Simulation summary

Crystal  Case  Functional  Remark  Adsorption energy (negative if bound) [eV]
H-passivated AlN(000-1)  reaction GaCH3(g) → GaCH3* (adsorption of a growth species), H adatoms at 0.75 per surface atom, 1.00 nm² cell  HSE06-D3(BJ)//r2SCAN+rVV10  not checked against measurements  -1.37